DFT results

aqueous HF + Si(OH)3(OIn(OH)2(H2O)) reaction that gives Si(OH)4 + InF(OH)2(H2O), 1 molar in pure water, molecules treated as undissociated, explicit solvent omitted / PBE0-D3(BJ)/SMD//B3LYP-D4 (remark: checked against only a few measurements; the continuum hydrates HF too weakly) / Gibbs energy of reaction at 25 °C -27.6 kJ/mol
clean α-Al2O3(0001), surface Al atom (bonded to 3 O and H; 0.4 Å above the adsorbate-free surface's top heavy atom) beside intact adsorbed SiHCl3, at a coverage of 0.73/nm² / r2SCAN ΔSCF on r2SCAN+rVV10 geometries (remark: its lab check passed, but had no case like this; at best metastable, as a reacted form is lower; a bond of the surface opens) / core-level Al 2p3/2 binding-energy shift (relative to the substrate's own line) 0.33 eV / initial-state part of the Al 2p3/2 shift (relative to the substrate's own line) 0.13 eV / final-state (screening) part of the Al 2p3/2 shift (relative to the substrate's own line) 0.20 eV
t-ZrO2:Sc (P42/nmc) with 6.25% Sc on the cation sublattice and 1.56% charge-compensating V_O on the O sublattice, epitaxially strained to the (001) plane of the polar phase at -2% biaxial strain, in its own lowest-energy orientation, single Zr30Sc2O63 SQS / r2SCAN+rVV10 / mean Bader charge of Sc 2.12 e / mean Bader charge of Zr 2.69 e / mean Bader charge of O -1.35 e
gas-phase EI fragmentation GeClBr3 + e⁻ → [GeClBr2]⁺ + Br + 2e⁻ / r2SCAN-D4//ωB97X-D3(BJ) (remark: not checked against measurements) / thermochemical threshold energy at 0 K 11.35 eV
reaction Ru(acac)3* → Ru(CH3C(O)CHC(CH2)O)(acac)2* + H* on Ru(0001) precovered with 1.3 acac per nm², 1.59 nm² cell, acac: acetylacetonate / rev-vdW-DF2 (remark: this method missed its lab check on clean surfaces' barriers; any barrier to entering the layer is left out) / energy of the transition state relative to the gas-phase reactant -2.25 eV
W [Im-3m], interstitial N, in the lowest form on its migration path / r2SCAN (remark: the same calculation in PBEsol missed its lab check) / relaxation volume 7.6 Å³
gas-phase cleavage of the parent ion SbOBr⁺ into the fragment ion SbO⁺ and atomic Br / ωB97M-V//ωB97X-D3(BJ) (remark: not checked against measurements) / dissociation energy at 0 K 1.17 eV
otherwise H-passivated Si(001)-2×1 surface, reaction SnH3* → SnH* + H2(g) (elimination from an adsorbed fragment; the group's H leaves with one of its own H atoms) at the two atoms of one dimer (Si-SnH3 and Si-H), periodic surface cell, 2.36 nm² / transition-state theory on ωB97M-V//r2SCAN+rVV10 with a CCSD(T) cluster correction (remark: not checked against measurements; a higher saddle may lie on the way; a lower path may exist; the surface rearranged as it relaxed) / log10 of the rate constant of crossing the barrier in s⁻¹ (400 °C) 2.1 / log10 of the rate constant of crossing the barrier in s⁻¹ (600 °C) 4.6 / log10 of the rate constant of crossing the barrier in s⁻¹ (800 °C) 6.1 / log10 of the rate constant of crossing the barrier in s⁻¹ (1000 °C) 7.2
gaseous YEtCl2, name: dichloro(ethyl)yttrium / ωB97X-D3(BJ) / zero-point energy 1.763 eV
CoAl [Pm-3m], free-standing 1.26 nm diameter [111] nanowire, 54 atoms per repeat, as Al27Co27, 300 K, current along the wire / RPBE on rescaled PBEsol geometries (remark: not checked against measurements; functionals differ widely on its moments; the k-mesh may miscount a channel) / ballistic conductance (Fermi level shifted by -0.2 eV) 8.13 G₀ / ballistic conductance (Fermi level shifted by -0.1 eV) 7.71 G₀ / ballistic conductance (Fermi level shifted by +0.1 eV) 9.07 G₀ / ballistic conductance (Fermi level shifted by +0.2 eV) 8.53 G₀
gas-phase dissociative electron attachment e⁻ + ZnCl(iPr-amd) → ZnCl⁻ + iPr-amd, iPr-amd: N,N'-diisopropylacetamidinato / ωB97M-V//ωB97X-D3(BJ) (remark: not checked against measurements) / thermochemical threshold energy at 0 K 1.64 eV
the aqueous cleavage of the Ga-O bond of Ga(OH)2(H2O)-OGa(OH)2(H2O) (a cluster model of Ga2O3) by oxalic acid, 3 further explicit waters, etchant at 1 mol/L, a path on which the metal first binds the new group / B3LYP-D4/C-PCM (remark: this method missed its lab check; the metal has fewer neighbors than in many solids, so may react far more easily than its film; the metal may hold too few waters; ωB97M-V's barriers on metals are below measured ones; forms with a further bridge, which can be much lower, were left out) / Gibbs energy rise at 25 °C (between the two points that set ωB97M-V's barrier) 54.3 kJ/mol
amorphous SiO2 with 4.1 OH/nm², reaction O-H* + Ru(dmbd)(CO)3 → O-Ru(CO)3(dmbd·H)* (Ru(dmbd)(CO)3 = tricarbonyl(2,3-dimethylbutadiene)ruthenium) at a full inhibitor layer of bis(dimethylamino)dimethylsilane (bound by SiMe2(NMe2)2 + H* → SiC4H12N* + C2H7N; 2.1 per nm²), simulation cell cross-section 1.45 nm² / HSE06-D3(BJ)//r2SCAN+rVV10 (remark: not checked against measurements; one patch of a glass that a learned potential made; the slab has a lower form) / transition-state energy (relative to the separated reactants) 2.12 eV / activation barrier (from the adsorbed state) 2.89 eV / reaction energy (from the separated reactants to the adsorbed products) 0.69 eV
Ir [Fm-3m], in compression along [110], other stresses relaxed / PBEsol (remark: past the first instability in r2SCAN) / true compressive stress (at 19% compressive strain) 197.0 GPa / true compressive stress (at 20% compressive strain) 208.2 GPa / true compressive stress (at 21% compressive strain) 231.9 GPa / true compressive stress (at 22% compressive strain) 262.6 GPa
low-density amorphous structure of InGaZnO4 at 4.75 grams per cubic centimetre, O atom (bonded to 1 In, 1 Ga and 2 Zn; 3.39 Å from the defect) at interstitial H (charge -1; as a hydroxyl; nearest metals Ga at 2.6 Å, In at 2.9 Å, In at 3.0 Å, Ga at 3.8 Å and Zn at 3.8 Å) / r2SCAN (remark: such values missed their lab check; a learned potential made the glass; metals trap two of the electrons, and in HSE06 such forms are almost never as stable as charge +1) / quadrupole coupling C_Q of ¹⁷O 1.50 MHz / field-gradient asymmetry η 0.21
a-In–Ga–Zn–O with cation ratio In:Ga:Zn = 2:1:2, In atom (neighbours O at 2.08, 2.09, 2.10, 2.11 and 2.15 Å; nearest metal Ga at 2.95 Å), pristine, quenched model 1 / r2SCAN (remark: not checked against measurements; a learned potential made the glass) / initial-state In 1s binding-energy shift (relative to its element's mean in the defect-free film) -0.46 eV
fragmentation of an isolated P(NH2)2 molecule into P(NH2)⁻ and NH2 upon electron attachment / CCSD(T)//ωB97X-D3(BJ) (remark: not checked against measurements) / thermochemical threshold energy at 0 K 2.69 eV
monoclinic ZrO2 [P2_1/c], migration of the Sn interstitial, path: the lowest for long-range travel along one line, charge +4 / r2SCAN (remark: not checked against measurements) / lowest principal value of the saddle's elastic dipole less the ground state's orientation average (positive if it expands the crystal) 0.7 eV / middle principal value of the saddle's elastic dipole less the ground state's orientation average (positive if it expands the crystal) 5.3 eV / highest principal value of the saddle's elastic dipole less the ground state's orientation average (positive if it expands the crystal) 18.5 eV
gaseous Ir(CO)4, name: tetracarbonyliridium / ωB97X-D3(BJ) / zero-point energy 0.893 eV
Ti2AlN [P6_3/mmc], vacancy-mediated migration of Si, substituting for Al, as a complex with a vacant Al site / RPBE on r2SCAN geometries (remark: the same calculation in r2SCAN missed its lab check; diffusion in real samples may be far faster) / activation energy of diffusion with equilibrium vacancies (against bulk Al) 3.55 eV
N(CH3)2 adsorbate on the Al/Sc-terminated Al3Sc(111) facet / rev-vdW-DF2 / shortest bond from adsorbate N to surface Al 2.00 Å / shortest bond from adsorbate N to surface Sc 2.31 Å / longest C-H bond length within the adsorbate 1.11 Å / C-N bond length within the adsorbate 1.48 Å
second transition state in the aqueous cleavage of the B-O bond of B(OH)2-OSi(OH)3 (a cluster model of borosilicate glass) by HF2⁻ with NH4⁺, 3 further explicit waters, etchant at 1 mol/L, its parts already together, associative path; at this point: 2 H transfers / ωB97M-V/SMD//B3LYP-D4 / B-O Wiberg bond order (bond to the leaving group) 0.60 / intrinsic atomic orbital charge on the central B 0.96 e / intrinsic atomic orbital charge on the leaving O -0.82 e
uncovered (110) face of molybdenum, S atom (in C6H13S; bonded to C, and to 4 Mo of the surface) of reacted HexSH (split into C6H13S (on Mo) and H (on Mo)), at a coverage of 0.89/nm² / r2SCAN+rVV10 (remark: other products may be lower) / bond length S-C 1.86 Å / shortest bond length S-Mo (to the surface) 2.39 Å / longest bond length S-Mo (to the surface) 2.93 Å / height above the adsorbate-free surface's top heavy atom 1.7 Å
lone cobalt adatom on suspended monolayer graphene with a subnanometre one-ring pore (six C atoms removed) whose 6 edge atoms are each capped by one hydrogen atom / RPBE on r2SCAN+rVV10 geometries (remark: not checked against measurements; assumes that the spin changes freely) / barrier to pass through the sheet from where it lands 0.80 eV
β-Si3N4, Ta at an interstitial site, charge -2, spin 1/2, about C1 symmetry, nucleus: Si with 4 N at 1.83 to 1.93 Å, 2.85 Å from the atom with the most spin / r2SCAN on HSE06 geometries (remark: a lower, rearranged state exists; the isotropic part lacks core polarization) / isotropic ²⁹Si hyperfine coupling a 31.4 MHz / axial ²⁹Si hyperfine coupling b (A∥ = a + 2b) 1.23 MHz
bare wurtzite ZnO(10-10) surface, surface Zn atom (bonded to 3 O, and to Cl of the adsorbate; 0.1 Å above the adsorbate-free surface's top heavy atom; one of 4 alike) beside the adsorbed product of the step HfCl3* → HfCl2* + Cl* (earlier: HfCl4 dissociates at its bond to Cl), at a coverage of 0.75/nm² / r2SCAN+rVV10 (remark: the product may have lower forms) / shortest bond length Zn-O 1.89 Å / longest bond length Zn-O 2.09 Å / bond length Zn-Cl (to the adsorbate) 2.37 Å
a-In–Ga–Zn–O with cation ratio In:Ga:Zn = 2:1:3, In atom (bonded to 4 O and 1 H; to 5 O without the defect; 1.79 Å from the defect) at an O vacancy holding one H (charge -1; as H on metal; the missing O was bonded to 2 In and 2 Zn; nearest metals Zn at 1.9 Å, In at 1.9 Å, Zn at 2.3 Å, In at 2.6 Å and Zn at 3.7 Å) / r2SCAN (remark: such values missed their lab check, which had only other elements; a learned potential made the glass; it may ionize in a larger cell; metals trap two of the electrons, and in HSE06 such forms are almost never as stable as charge +1) / quadrupole coupling C_Q of ¹¹⁵In -251 MHz / field-gradient asymmetry η 0.67
Mo(NH3)Cl5 adsorbed on Mo/N-terminated β-Mo2N(001) / RPBE//rev-vdW-DF2 (remark: the same calculation in rev-vdW-DF2 missed its lab check; some starts fell apart, so it may be short-lived) / formation energy (against Mo(s), HCl(g), NH3(g) and H2(g)) -4.22 eV
Ti substituting for W at the (112)[1-10] symmetric tilt grain boundary in C11b WSi2, one solute atom per 0.82 nm² / r2SCAN (remark: not checked against measurements) / segregation energy from a substitutional site in bulk WSi2 (negative if bound) (most stable site) -0.88 eV
tetragonal (P42/nmc) HfO2 with Al on 6.25% of the cation sites and compensating vacancies on 1.56% of the O sites, with the dopants filling adjacent cation planes in turn, normal to the polar phase's b axis, stress-free, Hf30Al2O63 cell / r2SCAN+rVV10 (remark: the cell is held, and may deform if free) / mean Born effective charge of Al 3.03 e / mean Born effective charge of Hf 5.20 e / mean Born effective charge of O -2.57 e
gas-phase reaction TeH(NEtMe) → TeH2 + MeN=CHMe / r2SCAN-D4//PBE0-D3(BJ) (remark: not checked against measurements) / reaction enthalpy at 298 K 19.4 kJ/mol
a-In–Ga–Zn–O with cation ratio In:Ga:Zn = 3:1:2, O atom (of those within 4 Å) whose 1s level changes most at an O vacancy holding one H (charge +1) / r2SCAN ΔSCF (remark: not checked against measurements; a learned potential made the glass; without the cell's charged background, about 0.2 eV higher per unit of positive charge; some sites aren't minima in HSE06; some sites include a lasting rearrangement of the glass) / core-level O 1s binding-energy shift (relative to its element's mean in the defect-free film, mean over 19 sites) -0.03 eV / core-level O 1s binding-energy shift (relative to its element's mean in the defect-free film, lowest of 19 sites) -0.83 eV / core-level O 1s binding-energy shift (relative to its element's mean in the defect-free film, highest of 19 sites) 0.71 eV